Calculated properties

We ran r²SCAN+D3(BJ) on ordered In$_{2}$S$_{1.5}$Se$_{1.5}$ in P2/m, no. 10 (+3% biaxial strain in the (001) plane, other dimensions held) and found that its nearest-neighbor distance averaged over all atoms is 2.648 Å, its minimum distance from In to its nearest neighbors is 2.555 Å and its maximum distance from In to its first-shell neighbors is 2.964 Å.
We ran DFT (PBE) on intermetallic Au$_{5}$Bi in R32, no. 155 (remark: doubtful) and found that its nearest-neighbor distance averaged over all atoms is 2.913 Å and its unit-cell edge length c is 13.97 Å.
We ran DFT-LDA on ordered LiCl$_{0.5}$I$_{0.5}$ in R-3m, no. 166 (-3.6% biaxial strain in the (10-10) plane, other dimensions held) and found that its nearest-neighbor distance averaged over all atoms is 2.574 Å, its minimum distance from Cl to its nearest neighbors is 2.509 Å and its maximum distance from Cl to its first-shell neighbors is 2.593 Å.
We ran DFT (PBEsol) on InGa3N4 in P3m1 (-3% uniaxial strain along [0001], other dimensions held) and found that its nearest-neighbor distance averaged over all atoms is 1.938 Å, its minimum distance from In to its nearest neighbors is 2.054 Å and its maximum distance from In to its first-shell neighbors is 2.130 Å.
When MoSeTe in P-6m2, no. 187 (+3.6% shear strain between [11-20] and [1-100]) is calculated with rev-vdW-DF2, the nearest-neighbor distance averaged over all atoms is 2.629 Å, the minimum distance from Mo to its nearest neighbors is 2.550 Å and the maximum distance from Mo to its first-shell neighbors is 2.729 Å.
When ordered Hf$_{0.5}$Zr$_{0.5}$GeO$_{4}$ in I-4, no. 82 (+2% biaxial strain in the (001) plane, other dimensions held) is calculated with DFT (PBE), the nearest-neighbor distance averaged over all atoms is 1.876 Å, the minimum distance from Zr to its nearest neighbors is 2.186 Å and the maximum distance from Zr to its first-shell neighbors is 2.313 Å.
When Au3Pd in Pmmn (on the lattice of Au3In) is calculated with r2SCAN meta-GGA, the nearest-neighbor distance averaged over all atoms is 2.921 Å and the average distance from the Pd site to its 12 nearest neighbors is 2.962 Å.
When ordered Hf$_{0.5}$Ti$_{0.5}$Se$_{2}$ in Cmmm, no. 65 (+4.5% uniaxial strain along [100], other dimensions held) is calculated with r2SCAN meta-GGA, the nearest-neighbor distance averaged over all atoms is 2.573 Å, the minimum distance from Hf to its nearest neighbors is 2.591 Å and the maximum distance from Hf to its first-shell neighbors is 2.857 Å.